First-principles data

| Crystal | System | Theory | Remark | Initial-state O 1s binding-energy shift (relative to its element's mean in the defect-free film) [eV] | Initial-state O 1s binding-energy shift (relative to the same atom without the defect) [eV] |
|---|---|---|---|---|---|
| amorphous In-Ga oxide (In:Ga = 1:5) | O atom (bonded to 3 Ga; 3.09 Å from the defect) at an O vacancy holding one H (charge -1; as H on metal; the missing O was bonded to 4 Ga; nearest metals Ga at 1.4 Å, Ga at 1.8 Å, Ga at 2.3 Å, Ga at 2.5 Å and Ga at 3.3 Å) | r²SCAN | not checked against measurements; a learned potential made the glass; it may ionize in a larger cell; metals trap two of the electrons, and in HSE06 such forms are almost never as stable as charge +1; without the cell's charged background, about 0.2 eV higher per unit of positive charge; with the core hole its sign may differ | -0.47 | -0.34 |
| amorphous In2O3 | O atom (bonded to 4 In; to 3 In without the defect; 3.76 Å from the defect) at interstitial H (charge -1; as a hydroxyl; nearest metals In at 2.5 Å, In at 2.6 Å, In at 2.7 Å, In at 2.8 Å and In at 2.9 Å) | r²SCAN | not checked against measurements; a learned potential made the glass; it may ionize in a larger cell; metals trap two of the electrons, and in HSE06 such forms are almost never as stable as charge +1; includes a lasting rearrangement of the glass; without the cell's charged background, about 0.2 eV higher per unit of positive charge; with the core hole its sign may differ | 0.24 | 0.44 |
| a-InGaZnO (In:Ga:Zn = 1:3:6) | O atom (bonded to 1 In, 1 Ga and 1 Zn; 2.88 Å from the defect) at an O vacancy holding two H (charge 0; as two H on metals; the missing O was bonded to 2 Ga and 1 Zn; nearest metals Ga at 1.8 Å, Ga at 1.9 Å, Zn at 2.5 Å, Ga at 2.6 Å and Zn at 3.2 Å) | r²SCAN | not checked against measurements; a learned potential made the glass; with the core hole its sign may differ | -0.13 | 0.07 |
| Ga2O3 (amorphous) | O atom (bonded to 3 Ga; 2.84 Å from the defect) at an O vacancy (charge +2; the missing O was bonded to 4 Ga; nearest metals Ga at 2.0 Å, Ga at 2.1 Å, Ga at 2.5 Å, Ga at 2.7 Å and Ga at 3.1 Å) | r²SCAN | not checked against measurements; a learned potential made the glass; without the cell's charged background, about 0.2 eV higher per unit of positive charge; with the core hole its sign may differ | -0.03 | 0.21 |
| non-crystalline Ga-Zn oxide of metal composition Ga:Zn = 1:1 | O atom (bonded to 3 Ga; 3.03 Å from the defect) at an O vacancy (charge 0; the missing O was bonded to 2 Ga and 1 Zn; nearest metals Ga at 1.5 Å, Ga at 1.6 Å, Zn at 2.3 Å, Zn at 3.3 Å and Ga at 3.6 Å) | r²SCAN | not checked against measurements; a learned potential made the glass; with the core hole its sign may differ | 0.26 | -0.20 |
| non-crystalline In-Zn oxide of metal composition In:Zn = 2:1 | O atom (bonded to 4 In; 3.21 Å from the defect) at an O vacancy holding one H (charge -1; as H on metal; the missing O was bonded to 3 In; nearest metals In at 1.8 Å, In at 2.0 Å, In at 3.0 Å, In at 3.5 Å and Zn at 3.5 Å) | r²SCAN | not checked against measurements; a learned potential made the glass; it may ionize in a larger cell; metals trap two of the electrons, and in HSE06 such forms are almost never as stable as charge +1; includes a lasting rearrangement of the glass; without the cell's charged background, about 0.2 eV higher per unit of positive charge; with the core hole its sign may differ | -0.07 | -0.27 |
| a-InGaZnO (In:Ga:Zn = 3:1:1) | O atom (bonded to 4 In; 2.58 Å from the defect) at an O vacancy holding one H (charge +1; as H on metal; the missing O was bonded to 2 In, 1 Ga and 1 Zn; nearest metals Ga at 1.7 Å, In at 2.2 Å, In at 2.3 Å, Zn at 2.7 Å and Ga at 3.2 Å) | r²SCAN | not checked against measurements; a learned potential made the glass; includes a lasting rearrangement of the glass; without the cell's charged background, about 0.2 eV higher per unit of positive charge; with the core hole its sign may differ | 0.48 | 0.30 |
| non-crystalline Ga-Zn oxide of metal composition Ga:Zn = 1:2 | O atom (bonded to 2 Ga and 1 Zn; 2.99 Å from the defect) at interstitial H (charge -1; as H on metal; nearest metals Zn at 1.6 Å, Zn at 1.7 Å, Ga at 2.7 Å, Zn at 3.0 Å and Ga at 3.5 Å) | r²SCAN | not checked against measurements; a learned potential made the glass; usually not the lowest form at this charge; includes a lasting rearrangement of the glass; without the cell's charged background, about 0.2 eV higher per unit of positive charge; with the core hole its sign may differ | 0.03 | -0.08 |
| amorphous In-Ga oxide (In:Ga = 3:1) | O atom (of a hydroxyl; neighbours Ga at 1.99 Å (which has 6 O), In at 2.13 Å (4 O); H at 0.987 Å; 0.99 Å from the defect) at interstitial H (charge -1; as a hydroxyl; nearest metals Ga at 2.7 Å, Ga at 2.7 Å, In at 2.8 Å, In at 2.8 Å and Ga at 3.2 Å) | r²SCAN | not checked against measurements; a learned potential made the glass; metals trap two of the electrons, and in HSE06 such forms are almost never as stable as charge +1; includes a lasting rearrangement of the glass; without the cell's charged background, about 0.2 eV higher per unit of positive charge; with the core hole its sign may differ | -0.35 | 0.09 |
| amorphous In-Zn oxide (In:Zn = 1:3) | O atom (bonded to 1 In and 3 Zn; 3.75 Å from the defect) at interstitial H (charge +1; as a hydroxyl; nearest metals Zn at 2.4 Å, Zn at 2.4 Å, Zn at 2.6 Å, Zn at 2.6 Å and In at 2.6 Å) | r²SCAN | not checked against measurements; a learned potential made the glass; without the cell's charged background, about 0.2 eV higher per unit of positive charge; with the core hole its sign may differ | 0.52 | 0.00 |
| a-InGaZnO (In:Ga:Zn = 10:1:1) | O atom (bonded to 3 In and 1 Zn; 2.64 Å from the defect) at an O vacancy with one H 2.5 Å away (charge -1; as H on metal; the missing O was bonded to 2 In and 1 Ga; the metals nearest to the vacant site are In at 1.4 Å, Ga at 1.6 Å, In at 2.2 Å, In at 3.2 Å and In at 3.5 Å) | r²SCAN | not checked against measurements; a learned potential made the glass; metals trap two of the electrons, and in HSE06 such forms are almost never as stable as charge +1; without the cell's charged background, about 0.2 eV higher per unit of positive charge; with the core hole its sign may differ | 0.37 | -0.13 |
| non-crystalline Ga-Zn oxide of metal composition Ga:Zn = 1:5 | O atom (bonded to 4 Zn; 3.39 Å from the defect) at an O vacancy holding one H (charge -1; as H on metal; the missing O was bonded to 4 Zn; nearest metals Zn at 1.9 Å, Zn at 2.0 Å, Zn at 2.1 Å, Zn at 2.2 Å and Zn at 3.4 Å) | r²SCAN | not checked against measurements; a learned potential made the glass; it may ionize in a larger cell; metals trap two of the electrons, and in HSE06 such forms are almost never as stable as charge +1; without the cell's charged background, about 0.2 eV higher per unit of positive charge; with the core hole its sign may differ | -0.10 | -0.15 |
| a-InGaZnO (In:Ga:Zn = 2:3:1) | O atom (bonded to 1 In and 2 Ga; 3.82 Å from the defect) at an O vacancy (charge +2; the missing O was bonded to 1 In and 2 Ga; nearest metals In at 2.0 Å, Ga at 2.3 Å, Ga at 2.5 Å, Ga at 3.5 Å and Ga at 3.7 Å) | r²SCAN | not checked against measurements; a learned potential made the glass; includes a lasting rearrangement of the glass; without the cell's charged background, about 0.2 eV higher per unit of positive charge; with the core hole its sign may differ | 0.34 | 0.20 |
| amorphous InGaZnO4 | O atom (bonded to 1 In, 1 Ga and 1 Zn; 2.80 Å from the defect) at an O vacancy with one H 2.6 Å away (charge -1; as H on metal; the missing O was bonded to 1 In, 1 Ga and 1 Zn; the metals nearest to the vacant site are In at 1.5 Å, Ga at 1.6 Å, Ga at 2.6 Å, Ga at 3.5 Å and Ga at 3.6 Å) | r²SCAN | not checked against measurements; a learned potential made the glass; the structure isn't a minimum in HSE06; metals trap two of the electrons, and in HSE06 such forms are almost never as stable as charge +1; without the cell's charged background, about 0.2 eV higher per unit of positive charge; with the core hole its sign may differ | -0.45 | -0.17 |
| non-crystalline In-Ga oxide of metal composition In:Ga = 1:2 | O atom (bonded to 1 In and 2 Ga; 3.56 Å from the defect) at an O vacancy holding one H (charge -1; as H on metal; the missing O was bonded to 1 In and 2 Ga; nearest metals Ga at 1.6 Å, In at 1.7 Å, Ga at 2.1 Å, Ga at 3.2 Å and Ga at 3.8 Å) | r²SCAN | not checked against measurements; a learned potential made the glass; metals trap two of the electrons, and in HSE06 such forms are almost never as stable as charge +1; without the cell's charged background, about 0.2 eV higher per unit of positive charge; with the core hole its sign may differ | -0.31 | -0.10 |
| a-InGaZnO (In:Ga:Zn = 3:2:1) | O atom (bonded to 2 In and 1 Ga; to 2 In and 2 Ga without the defect; 3.62 Å from the defect) at interstitial H (charge -1; as a hydroxyl; nearest metals Ga at 2.3 Å, Zn at 2.6 Å, In at 2.7 Å, Ga at 2.7 Å and Ga at 3.0 Å) | r²SCAN | not checked against measurements; a learned potential made the glass; it may ionize in a larger cell; metals trap two of the electrons, and in HSE06 such forms are almost never as stable as charge +1; without the cell's charged background, about 0.2 eV higher per unit of positive charge; with the core hole its sign may differ | 0.03 | 0.18 |